{"compound": "amorphous SiO2 with an areal fluorine density of 4.1 atoms/nm²", "system": "etch step (*O)2SiF2 + H(g) → (*O)SiHF2 + *O• (H• breaking the Si-O back bond, from the Si side), at a site with one Si that starts bonded to F at 1.56, F at 1.58, O at 1.60 and O at 1.61 Å, whose 1.60 Å bond breaks, 1.45 nm² cell", "method": "transition-state theory on rev-vdW-DF2//r2SCAN+rVV10", "remark": "r2SCAN+rVV10 missed its lab check on barriers; a lower path may exist; one patch of a glass that a learned potential made; one site of one small amorphous model; semilocal DFT tends to lower or remove radicals' barriers; the surface is metastable, as it has a lower form", "log10 of the elementary-step rate per free surface site in s⁻¹ from the gas at p = 1 Torr and T = 25 °C": -29.0, "log10 of the elementary-step rate per free surface site in s⁻¹ from the gas at p = 1 Torr and T = 250 °C": -14.2, "log10 of the elementary-step rate per free surface site in s⁻¹ from the gas at p = 1 Torr and T = 600 °C": -6.4}
{"compound": "Si(100)-(2×1), with one Cl on each dimer atom", "system": "etch step Cl2(g) → Cl (held as an anion, near the surface but with no covalent bond to it) + Cl (on the site's own Si and its neighbour Si), with the surface's Si-Si (the named bond) parted (the first reaction of Cl2 near the Si-Si dimer bond of (*Si)2(*SiCl)SiCl), 1.18 nm² cell", "method": "transition-state theory on r2SCAN+rVV10", "remark": "this method missed its lab check on barriers; another bond may react more easily", "log10 of the gas-surface reaction rate per open site in s⁻¹ at 1 Torr and 25 °C, gas phase as the initial state": -6.1, "log10 of the gas-surface reaction rate per open site in s⁻¹ at 1 Torr and 250 °C, gas phase as the initial state": -2.4, "log10 of the gas-surface reaction rate per open site in s⁻¹ at 1 Torr and 600 °C, gas phase as the initial state": -0.3, "log10(k/s⁻¹) from the adsorbed state at 25 °C": 0.8, "log10(k/s⁻¹) from the adsorbed state at 250 °C": 5.4}